First-principles data

| Compound | Symmetry | Case | lab value | Functional | Result |
|---|---|---|---|---|---|
| trigonal CsLiZrF6 | P312, No. 149 | +3% biaxial strain in (0001), no Poisson relaxation | - | DSH | calculated minimum direct energy gap 13.14 eV |
| ScF3 | Pm-3m | -3% uniaxial strain along [110] | - | r2SCAN meta-GGA | calculated minimum direct energy gap 7.660 eV |
| CO2 | P42/mnm | at 2 GPa | - | HSE06+D3 | calculated minimum direct energy gap 9.040 eV |
| Ga3Se2S | P3m1 | +1.5% biaxial strain in the (0001) plane | - | r²SCAN+D3(BJ) | calculated minimum direct energy gap 1.083 eV |
| Zn4P6N12S | I-43m | -4.5% uniaxial strain along [111], other dimensions held | - | HSE06 hybrid DFT | calculated minimum direct energy gap 6.103 eV |
| NiPtO4 | P-3m1 | - | - | HSE06 hybrid DFT | calculated minimum direct energy gap 1.585 eV; hole eff. mass (directional harmonic avg.) 2.167 mₑ |
| tetragonal C2HgN2 | I-42d, No. 122 | - | - | EV93 | calculated minimum direct energy gap 5.217 eV |
| monoclinic C10H8I2N2Pt | C2/c, No. 15 | at a pressure of 2 GPa | - | DD-r²SCANH | calculated minimum direct energy gap 3.208 eV |
| α-Na2UO4 | - | [100], [010] shear strain component = +1.5% | - | LDA+SOC | calculated minimum direct energy gap 1.614 eV |
| hexagonal WSi2 | P6222, No. 180 | - | - | HSE06 hybrid DFT | calculated minimum direct energy gap 1.127 eV |
| monoclinic C4O2S4 | P21/c, No. 14 | - | - | SCAN | calculated minimum direct energy gap 2.849 eV |
| hexagonal Na3LiAl4C4 | P-6m2, No. 187 | - | - | HSE06 hybrid DFT | calculated minimum direct energy gap 0.743 eV |
| N-Nb2O5 | - | +2% isotropic strain within the (001) plane | unstrained Nb2O5 (orthorhombic, Pbam): band gap 3.5 eV | HSE06 hybrid DFT | calculated minimum direct energy gap 3.438 eV; hole eff. mass (directional harmonic avg.) 9.257 mₑ; E(ε) − E(0) 14.15 meV atom⁻¹; mean in-plane stress σ_∥ (positive = tensile) 7.757 GPa |
| tetragonal Sn2Si5C | I-4, No. 82 | +1.2% isotropic strain within the (001) plane | - | PBE0 | calculated minimum direct energy gap 1.457 eV |
| triclinic CaTiSiGeO7 | P1, No. 1 | in the CaZrSiGeO7 lattice | - | DD-PBE0 | calculated minimum direct energy gap 5.178 eV |
| SnGe2SSe5 | Cm | +0.8% biaxial strain in the (001) plane | - | HSE06+D3 | calculated minimum direct energy gap 1.322 eV; E(ε) − E(0) 1.435 meV atom⁻¹; mean in-plane stress σ_∥ (positive = tensile) 1.219 GPa |
| Cs2PdHg2Cl8 | C2/m | - | - | GGA-PBEsol | calculated minimum direct energy gap 1.904 eV |
| alpha-B | - | -1.6% uniaxial strain parallel to [11-20] | B (amorphous): smallest direct gap 2.08 eV (298 K, onset of direct absorption, tentative assignment, 0.37 um film, optical absorption) | DFT-LDA | calculated minimum direct energy gap 1.666 eV |
| scheelite ZrGeO4 | - | - | - | GGA-PBEsol | calculated minimum direct energy gap 4.012 eV |
| rhombohedral Sr2CuO2I | R-3m, No. 166 | -2.4% biaxial strain in (0001), no Poisson relaxation | - | GW (G0W0 from r²SCAN) | calculated minimum direct energy gap 3.799 eV |
| triclinic C6H10Cl4N4Pd | P-1, No. 2 | - | - | RS-DDH | calculated minimum direct energy gap 5.064 eV |
| trigonal UAs2O6 | P-3m1, No. 164 | - | - | MS0 | calculated minimum direct energy gap 1.574 eV |
| trigonal Ge2As2Te5 | P-3m1, No. 164 | +0.5% uniaxial strain parallel to [0001] | - | r²SCAN+rVV10 | calculated minimum direct energy gap 0.423 eV |
| monoclinic LuSc2InN4 | P2/m, No. 10 | - | - | B3LYP | calculated minimum direct energy gap 2.282 eV |